DFT results

[r2SCAN+U] Sc₂VO₅ [P1]: rms displacement along one axis at 298 K (Sc) = 0.071 Å, rms displacement along one axis at 298 K (V) = 0.062 Å, rms displacement along one axis at 298 K (O) = 0.078 Å
[r2SCAN+rVV10] ordered CdTe₀.₇₅Se₀.₂₅ [P4̄3m]: rms displacement along one axis at 298 K (Cd) = 0.154 Å, rms displacement along one axis at 298 K (Te) = 0.133 Å, rms displacement along one axis at 298 K (Se) = 0.132 Å
[r2SCAN+rVV10] ordered CdSe₀.₅S₀.₅ [P3m1]: rms displacement along one axis at 298 K (Cd) = 0.144 Å, rms displacement along one axis at 298 K (Se) = 0.131 Å, rms displacement along one axis at 298 K (S) = 0.124 Å
[DFT (r2SCAN)] Ca3WO6 [P21/c]: rms displacement along one axis at 298 K (Ca) = 0.087 Å, rms displacement along one axis at 298 K (W) = 0.060 Å, rms displacement along one axis at 298 K (O) = 0.092 Å
[DFT (r2SCAN)] LaTa₃O₉ [Pnma]: rms displacement along one axis at 298 K (La) = 0.080 Å, rms displacement along one axis at 298 K (Ta) = 0.061 Å, rms displacement along one axis at 298 K (O) = 0.081 Å
[DFT (r2SCAN)] YNi2 [Fd-3m]: rms displacement along one axis at 298 K (Y) = 0.089 Å, rms displacement along one axis at 298 K (Ni) = 0.080 Å
[DFT (r2SCAN)] Rb₂Gd₄Cu₄S₉ [C2/m]: rms displacement along one axis at 298 K (Rb) = 0.124 Å, rms displacement along one axis at 298 K (Gd) = 0.084 Å, rms displacement along one axis at 298 K (Cu) = 0.130 Å, rms displacement along one axis at 298 K (S) = 0.091 Å
[DFT (r2SCAN)] ZnInON [Pmc2₁]: rms displacement along one axis at 298 K (Zn) = 0.085 Å, rms displacement along one axis at 298 K (In) = 0.080 Å, rms displacement along one axis at 298 K (O) = 0.083 Å, rms displacement along one axis at 298 K (N) = 0.084 Å
[DFT (r2SCAN)] MgSeO₄ [Cmcm]: rms displacement along one axis at 298 K (Mg) = 0.085 Å, rms displacement along one axis at 298 K (Se) = 0.070 Å, rms displacement along one axis at 298 K (O) = 0.091 Å
[DFT (r2SCAN)] ordered Hg₀.₅Zn₀.₅S [Pmc2₁]: rms displacement along one axis at 298 K (Hg) = 0.162 Å, rms displacement along one axis at 298 K (Zn) = 0.126 Å, rms displacement along one axis at 298 K (S) = 0.117 Å
[DFT (r2SCAN)] Ba₂Cu(AsO₄)₂ [C2/m]: rms displacement along one axis at 298 K (Ba) = 0.098 Å, rms displacement along one axis at 298 K (Cu) = 0.090 Å, rms displacement along one axis at 298 K (As) = 0.088 Å, rms displacement along one axis at 298 K (O) = 0.118 Å
[DFT (r2SCAN)] Na2MgGeO4 [Pc]: rms displacement along one axis at 298 K (Na) = 0.115 Å, rms displacement along one axis at 298 K (Mg) = 0.086 Å, rms displacement along one axis at 298 K (Ge) = 0.077 Å, rms displacement along one axis at 298 K (O) = 0.100 Å
[DFT (r2SCAN)] BaNdInO4 [P21/c]: rms displacement along one axis at 298 K (Ba) = 0.094 Å, rms displacement along one axis at 298 K (Nd) = 0.075 Å, rms displacement along one axis at 298 K (In) = 0.068 Å, rms displacement along one axis at 298 K (O) = 0.103 Å
[r2SCAN+rVV10] RbNdSe₂ [R3̄m]: rms displacement along one axis at 298 K (Rb) = 0.130 Å, rms displacement along one axis at 298 K (Nd) = 0.096 Å, rms displacement along one axis at 298 K (Se) = 0.100 Å
[DFT (r2SCAN)] LiGaRh₄O₈ [F4̄3m]: rms displacement along one axis at 298 K (Li) = 0.103 Å, rms displacement along one axis at 298 K (Ga) = 0.063 Å, rms displacement along one axis at 298 K (Rh) = 0.054 Å, rms displacement along one axis at 298 K (O) = 0.069 Å
[DFT (r2SCAN)] Cr₂S₃ [P2₁/m]: rms displacement along one axis at 298 K (Cr) = 0.075 Å, rms displacement along one axis at 298 K (S) = 0.078 Å
[DFT (r2SCAN)] BaAl2Ti2O8 [P-3]: rms displacement along one axis at 298 K (Ba) = 0.114 Å, rms displacement along one axis at 298 K (Al) = 0.088 Å, rms displacement along one axis at 298 K (Ti) = 0.086 Å, rms displacement along one axis at 298 K (O) = 0.114 Å
[r2SCAN+rVV10] Sr5N2Se2 [C2/m]: rms displacement along one axis at 298 K (Sr) = 0.109 Å, rms displacement along one axis at 298 K (N) = 0.106 Å, rms displacement along one axis at 298 K (Se) = 0.105 Å
[DFT (r2SCAN)] Pd5ZnP [P4/mmm]: rms displacement along one axis at 298 K (Pd) = 0.084 Å, rms displacement along one axis at 298 K (Zn) = 0.097 Å, rms displacement along one axis at 298 K (P) = 0.075 Å
[DFT (r2SCAN)] CaLa₂S₄ [I4̄2d]: rms displacement along one axis at 298 K (Ca) = 0.111 Å, rms displacement along one axis at 298 K (La) = 0.085 Å, rms displacement along one axis at 298 K (S) = 0.093 Å
[DFT (r2SCAN)] Rb₃MgH₅ [I4/mcm]: rms displacement along one axis at 298 K (Rb) = 0.169 Å, rms displacement along one axis at 298 K (Mg) = 0.146 Å, rms displacement along one axis at 298 K (H) = 0.244 Å
[DFT (r2SCAN)] LiScSe₂ [R3̄m]: rms displacement along one axis at 298 K (Li) = 0.178 Å, rms displacement along one axis at 298 K (Sc) = 0.094 Å, rms displacement along one axis at 298 K (Se) = 0.090 Å
[DFT (r2SCAN)] orthorhombic LaInO₃: rms displacement along one axis at 298 K (La) = 0.076 Å, rms displacement along one axis at 298 K (In) = 0.064 Å, rms displacement along one axis at 298 K (O) = 0.091 Å
[r2SCAN+U] AgFeO₄ [P1̄]: rms displacement along one axis at 298 K (Ag) = 0.087 Å, rms displacement along one axis at 298 K (Fe) = 0.081 Å, rms displacement along one axis at 298 K (O) = 0.104 Å
[DFT (r2SCAN)] Li4Al3Si3O12Cl [P-43n]: rms displacement along one axis at 298 K (Li) = 0.121 Å, rms displacement along one axis at 298 K (Al) = 0.076 Å, rms displacement along one axis at 298 K (Si) = 0.072 Å, rms displacement along one axis at 298 K (O) = 0.089 Å, rms displacement along one axis at 298 K (Cl) = 0.137 Å
[DFT (r2SCAN)] Sc₅As₄Te [Immm]: rms displacement along one axis at 298 K (Sc) = 0.084 Å, rms displacement along one axis at 298 K (As) = 0.075 Å, rms displacement along one axis at 298 K (Te) = 0.076 Å
[DFT (r2SCAN)] Cu3SbS4 [Pmn21]: rms displacement along one axis at 298 K (Cu) = 0.124 Å, rms displacement along one axis at 298 K (Sb) = 0.091 Å, rms displacement along one axis at 298 K (S) = 0.100 Å
[DFT (r2SCAN)] LaAlSe2 [Pm]: rms displacement along one axis at 298 K (La) = 0.080 Å, rms displacement along one axis at 298 K (Al) = 0.103 Å, rms displacement along one axis at 298 K (Se) = 0.090 Å
[DFT (r2SCAN)] scheelite-type AgTcO₄ [I4₁/a]: rms displacement along one axis at 298 K (Ag) = 0.134 Å, rms displacement along one axis at 298 K (Tc) = 0.112 Å, rms displacement along one axis at 298 K (O) = 0.138 Å
[DFT (r2SCAN)] Ga₈BiAs₇ [F4̄3m]: rms displacement along one axis at 298 K (Ga) = 0.097 Å, rms displacement along one axis at 298 K (Bi) = 0.096 Å, rms displacement along one axis at 298 K (As) = 0.088 Å
[DFT (r2SCAN)] ordered Ba₀.₇₅Sr₀.₂₅F₂ [I4/mmm]: rms displacement along one axis at 298 K (Ba) = 0.089 Å, rms displacement along one axis at 298 K (Sr) = 0.089 Å, rms displacement along one axis at 298 K (F) = 0.111 Å
[DFT (r2SCAN)] ZnPdScO₄ [C2/c]: rms displacement along one axis at 298 K (Zn) = 0.078 Å, rms displacement along one axis at 298 K (Pd) = 0.062 Å, rms displacement along one axis at 298 K (Sc) = 0.073 Å, rms displacement along one axis at 298 K (O) = 0.077 Å